DFT results

At the SevenNet-l3i5 (machine-learned potential) level, SnFe3Ge2 [P6/mmm, no. 191] (-1.5% axial strain in the [11-20] direction) shows an energy relative to the unstrained cell of 1.533 meV/atom and a uniaxial stress, positive in tension of -2.200 GPa.
According to r2SCAN meta-GGA, Cu2ZnSiS4 [Pc, no. 7] (biaxial ε∥ = -0.75%, (001) plane) has an energy relative to the unstrained cell of 1.012 meV/atom and a mean in-plane stress, positive in tension of -1.212 GPa.
According to r2SCAN meta-GGA, AlGaSb2O8 [P2, no. 3] (ε_biax = +1% in the (001) plane, all other strains zero) has an energy relative to the unstrained cell of 3.125 meV/atom and a mean in-plane stress, positive in tension of 4.750 GPa.
At the vdW-DF2 level, LiAuH2 [R-3m, no. 166] (-3% axial strain in the [11-20] direction) shows an energy relative to the unstrained cell of 1.459 meV/atom and a uniaxial stress, positive in tension of -1.128 GPa.
At the r2SCAN meta-GGA level, InAl5As3Sb3 [P3m1, no. 156] (biaxial ε∥ = -1.5%, (11-20) plane) shows an energy relative to the unstrained cell of 4.940 meV/atom and a mean in-plane stress, positive in tension of -1.973 GPa.
At the PET-MAD-S 1.6 (machine-learned potential) level, bcc W (+0.75% axial strain in the [110] direction) shows an energy relative to the unstrained cell of 0.790 meV/atom and a uniaxial stress, positive in tension of 2.229 GPa.
At the SevenNet-l3i5 (machine-learned potential) level, LuAl [Pm-3m] (+1.6% uniaxial strain along [001]) shows an energy relative to the unstrained cell of 0.098 meV/atom and a uniaxial stress, positive in tension of 0.065 GPa.
According to MACE-MPA-0 (machine-learned potential), Y2Ir2Cu [Immm, no. 71] (-3% axial strain in the [010] direction) has an energy relative to the unstrained cell of 5.097 meV/atom and a uniaxial stress, positive in tension of -2.825 GPa.
According to r2SCAN meta-GGA, B4PAsSb2 [R3m] (+1% uniaxial strain along [11-20], other dimensions held) has an energy relative to the unstrained cell of 1.295 meV/atom and a uniaxial stress, positive in tension of 2.666 GPa.
At the r²SCAN+rVV10 level, CdI2-type HfSe2 (strained +5.4% in shear between [1-100] and [11-20]) shows an energy relative to the unstrained cell of 11.77 meV/atom and a shear stress of 2.765 GPa.
According to DFT (PBEsol), MgZnTe2 [P-4m2, no. 115] (biaxial ε∥ = +1%, (100) plane) has an energy relative to the unstrained cell of 1.191 meV/atom and a mean in-plane stress, positive in tension of 0.762 GPa.
At the PET-MAD-S 1.6+D3(BJ) (machine-learned potential) level, HgB2C8N8 [P-3m1, no. 164] (ε_biax = +3% in the (0001) plane, all other strains zero) shows an energy relative to the unstrained cell of 3.871 meV/atom and a mean in-plane stress, positive in tension of 1.284 GPa.
According to r2SCAN meta-GGA, Ba3Ti2O7 [Fmm2] (-2.25% uniaxial strain along [010]) has an energy relative to the unstrained cell of 3.624 meV/atom and a uniaxial stress, positive in tension of -3.606 GPa.
According to r2SCAN meta-GGA, beta-HgS [F-43m, no. 216] (ε_biax = +3% in the (001) plane, all other strains zero) has an energy relative to the unstrained cell of 16.55 meV/atom and a mean in-plane stress, positive in tension of 3.183 GPa.
According to PET-OMAD-S (machine-learned potential), CdZn2SSe2 [Cm, no. 8] (uniaxial [100] strain of +3%, laterally clamped) has an energy relative to the unstrained cell of 6.799 meV/atom and a uniaxial stress, positive in tension of 3.087 GPa.
At the r2SCAN meta-GGA level, MgBeCd4Se2Te4 [C2, no. 5] (uniaxial [010] strain of +2%, laterally clamped) shows an energy relative to the unstrained cell of 2.161 meV/atom and a uniaxial stress, positive in tension of 1.132 GPa.
According to MACE-MPA-0 (machine-learned potential), Sc2AlN3 [P-3m1, no. 164] (ε_biax = -1.5% in the (0001) plane, all other strains zero) has an energy relative to the unstrained cell of 8.434 meV/atom and a mean in-plane stress, positive in tension of -8.843 GPa.
At the DFT-LDA level, ZrAuIn [F-43m] (-0.75% biaxial strain in the (111) plane) shows an energy relative to the unstrained cell of 2.089 meV/atom and a mean in-plane stress, positive in tension of -1.826 GPa.
At the PET-OMAD-S (machine-learned potential) level, In2GaAlP3Sb [Cm, no. 8] (biaxial ε∥ = +1%, (001) plane) shows an energy relative to the unstrained cell of 1.279 meV/atom and a mean in-plane stress, positive in tension of 0.828 GPa.
According to PET-OMat-S (machine-learned potential), tetragonal TaNi3 (biaxial ε∥ = +1.2%, (100) plane) has an energy relative to the unstrained cell of 2.658 meV/atom and a mean in-plane stress, positive in tension of 2.800 GPa.
According to PET-OMAD-S (machine-learned potential), SrCaZnAs2 [Cmc21, no. 36] (biaxial ε∥ = +0.8%, (100) plane) has an energy relative to the unstrained cell of 0.772 meV/atom and a mean in-plane stress, positive in tension of 0.626 GPa.
According to DFT (PBEsol), InTaO4 [Cmmm, no. 65] (strained +3% in shear between [010] and [100]) has an energy relative to the unstrained cell of 0.918 meV/atom and a shear stress of 0.799 GPa.
At the SevenNet-l3i5 (machine-learned potential) level, Ti2Ru3Al [P4/mmm] (+3.6% biaxial strain in the (001) plane, other dimensions held) shows an energy relative to the unstrained cell of 59.84 meV/atom and a mean in-plane stress, positive in tension of 16.93 GPa.
At the DFT (PBEsol) level, SrBeSbH [P3m1, no. 156] (+3% axial strain in the [0001] direction) shows an energy relative to the unstrained cell of 3.496 meV/atom and a uniaxial stress, positive in tension of 2.056 GPa.